Computed values

[DFT (r2SCAN)] CaMgAu2 in Fm-3m: net spin moment = 0.00 μ_B/atom
[DFT (LDA)] EuIrGaSn in Cmc2_1, No. 36: net spin moment = 1.72 μ_B/atom
[DFT (PBE)] K2FeF6 in Fm-3m, No. 225: net spin moment = 0.22 μ_B/atom
[DFT (r2SCAN)] MgPd in P4/mmm, No. 123: net spin moment = 0.00 μ_B/atom
[r2SCAN+U] Cr2O3 in Pn-3m, No. 224: net spin moment = 0.00 μ_B/atom
[DFT (r2SCAN)] Sc2GaAs in Cmcm, No. 63: net spin moment = 0.00 μ_B/atom
[DFT (PBE)] MgVO3 in Cmcm, No. 63: net spin moment = 0.00 μ_B/atom
[DFT (r2SCAN)] Mn2PdAu2 in I4/mmm, No. 139: net spin moment = 0.00 μ_B/atom
[DFT (r2SCAN)] La2HfO5 in C2/c, No. 15: net spin moment = 0.00 μ_B/atom
[HSE06+D3] LiGaI4 in P2_1/c, No. 14: net spin moment = 0.00 μ_B/atom
[r2SCAN+rVV10] CsSnI2Br perovskite in P4/mmm, No. 123: net spin moment = 0.00 μ_B/atom
[DFT (PBE)] NiPtF6 in P-31c: net spin moment = 0.00 μ_B/atom [lab value: NiPtF6 (phase not stated): saturation moment per atom = 0.138 μB (4.2 K)]
[DFT (r2SCAN)] CuRhTeSe3 in P2_1, No. 4: net spin moment = 0.00 μ_B/atom
[DFT (r2SCAN)] BaThTeO6 in P-6c2, No. 188: net spin moment = 0.00 μ_B/atom
[DFT (PBE)] HfGe2O6 in P42/mnm: net spin moment = 0.00 μ_B/atom
[DFT (PBE)] NiPtS2 in P42/m: net spin moment = 0.00 μ_B/atom